amorphous Ga2O3, Ga atom (bonded to 4 O; 3.05 Å from the defect) at interstitial H (charge -1; as a hydroxyl; nearest metals Ga at 2.5 Å, Ga at 2.6 Å, Ga at 2.6 Å, Ga at 2.7 Å and Ga at 3.0 Å) / r2SCAN meta-GGA (remark: such values missed their lab check; a learned potential made the glass; metals trap two of the electrons, and in HSE06 such forms are almost never as stable as charge +1) / quadrupole coupling C_Q of ⁷¹Ga: -16.9 MHz / field-gradient asymmetry η: 0.22
interstitial hydrogen near the SiO<sub>2</sub>/Si(110) heterointerface, 0.2 Å into the Si from interface 1, bonded to 1 Si at charge +1, bonded to 1 Si at charge -1 / HSE06 hybrid DFT (remark: one site in one model; its depth differs with its charge; this method missed its lab check) / transition level above valence band of Si (+1/-1): 1.01 eV / transition level below conduction band of Si (+1/-1): 0.12 eV / transition level above valence band of amorphous SiO2 (+1/-1): 4.54 eV / transition level below conduction band of amorphous SiO2 (+1/-1): 2.93 eV
the reaction Mo(NH2)I2* + H* → Mo(NH2)I* + HI* on Mo/N-terminated β-Mo2N(001) / optB88-vdW//rev-vdW-DF2 (remark: the same calculation in rev-vdW-DF2 missed its lab check; the program warned about an electronic state; the barrier may be far too high, as the path may not begin at the reactant's lowest pose; probably too high; only an estimate, as no saddle converged) / activation barrier from the separately adsorbed reactants: 2.41 eV
(111) surface of TiN with a full oxygen overlayer where the next nitrogen layer would lie and hydrogen on every third oxygen atom, N atom (in a molecule with no bond to the surface; bonded to H and 3 C; donating an H bond to O) of intact adsorbed NMe3, coverage 1.08 per nm² / r2SCAN on r2SCAN+rVV10 geometries (remark: an idealized termination; the hole is probably overscreened in this small cell; a charge-transfer final state, so the main line may lie higher) / Bader charge of N (with the core hole, counting its charge): -1.15 e / adsorbate's gain of Bader electrons with the core hole (which overstates the charge transfer): 0.49
ZnCl<sub>2</sub> on Cu(111) / detailed balance with unit sticking on RPBE//rev-vdW-DF2 (remark: the same calculation in rev-vdW-DF2 missed its lab check on binding energies; some starts fell apart, so it may be short-lived) / log10 of the desorption rate constant in s⁻¹ (200 °C): 13.1 / log10 of the desorption rate constant in s⁻¹ (300 °C): 13.4 / log10 of the desorption rate constant in s⁻¹ (400 °C): 13.6
(0001) slab in vacuum with 2 cation layers cleaved from bulk wurtzite AlN (space group P6_3mc), 2×2 cell, with 3 × (F⁻ added on the positive face and H⁺ added on the negative face) per 33 Å² cell / LDA on r2SCAN+rVV10 geometries (remark: not checked against measurements) / surface energy (mean of both faces, relative to the crystal and free HF at 0 K): -0.14 J/m2 / energy relative to the bulk wurtzite (P63mc) phase and free HF at 0 K: -71.2 meV per cation
monoclinic HfO<sub>2</sub> (space group P2<sub>1</sub>/c, no. 14), Nb<sub>Hf</sub>, charge +1, no free-carrier scattering, 1e20 defects/cm³, averaged over directions / PBEsol (partly with r2SCAN force constants) + T-matrix and Boltzmann transport (remark: the same calculation in r2SCAN missed its lab check on dopants that give free carriers; the defect's scattering is probably a little low; the host's anharmonic force constants fit less well than usual) / lattice thermal conductivity at 200 K: 20.3 W/(m K) / lattice thermal conductivity at 400 K: 9.20 W/(m K) / lattice thermal conductivity at 600 K: 6.18 W/(m K)
amorphous In-Ga-Zn oxide (In:Ga:Zn = 5:1:3), O atom (bonded to 2 In and 2 Zn; 2.65 Å from the defect) at interstitial H (charge +1; as a hydroxyl; nearest metals Zn at 2.3 Å, In at 2.6 Å, In at 2.7 Å, In at 2.8 Å and In at 2.9 Å) / HSE06 on r2SCAN geometries (remark: such values missed their lab check; a learned potential made the glass; the sign means little, as η is near 1) / quadrupole coupling C_Q of ¹⁷O: 2.82 MHz
low-density a-InGaZnO<sub>4</sub> (ρ = 5.24 g/cm³), Ga atom (bonded to 4 O; 3.34 Å from the defect) at interstitial H (charge +1; as a hydroxyl; nearest metals In at 2.6 Å, Zn at 2.7 Å, Zn at 2.7 Å, Zn at 2.7 Å and Ga at 3.3 Å) / r2SCAN meta-GGA (remark: such values missed their lab check; a learned potential made the glass) / quadrupole coupling C_Q of ⁷¹Ga: 13.7 MHz / field-gradient asymmetry η: 0.85
the transition state of the gas-phase reaction HfCpCl3 + Si(OOH)(OSiH3)3 → Hf(OOSi(OSiH3)3)CpCl2 + HCl, singlet path; second reactant: a molecular model of a hydroperoxide; surface modeled: silica / ωB97X-D3(BJ) (remark: another of the model's groups binds in the highest saddle, which may lie too low) / Hf-Cl distance (breaking bond): 2.88 Å / Hf-Cl Mayer bond order (breaking bond): 0.38 / H-O distance (breaking bond): 1.39 Å / H-O Mayer bond order (breaking bond): 0.25 / Hf-O distance (forming bond): 2.16 Å / Hf-O Mayer bond order (forming bond): 0.55
Ca<sub>2</sub>MgPd<sub>2</sub> (space group Immm, no. 71), r2SCAN structure, axes a < b < c / r2SCAN + Boltzmann transport with a constant mean free path (remark: this method missed its lab check; the mean Hall coefficient's sign depends on the scattering that is assumed; the bands' parts of the mean Hall coefficient nearly cancel, so unequal scattering could change even its sign) / ordinary weak-field Hall coefficient at 295 K (negative if electron-like) (field along a): 0.817 ×10⁻¹⁰ m³/C / ordinary weak-field Hall coefficient at 295 K (negative if electron-like) (field along b): 0.738 ×10⁻¹⁰ m³/C / ordinary weak-field Hall coefficient at 295 K (negative if electron-like) (field along c): 0.059 ×10⁻¹⁰ m³/C / ordinary weak-field Hall coefficient at 295 K (negative if electron-like) (averaged over directions): 0.538 ×10⁻¹⁰ m³/C
hydroxylated hexagonal La2O3(0001), with 10.0 OH per nm², band of the O-H stretch of hydrogen-bonded OH bonded to two La (one mode per cell), 1.2 nm² cell / rev-vdW-DF2 (remark: such values missed their lab check in r2SCAN+rVV10; one of several forms of this termination) / harmonic wavenumber: 3531 cm-1